First-principles data

Sr2MgH6 (P-3m1) by r²SCAN => conduction-band effective mass 0.43 m0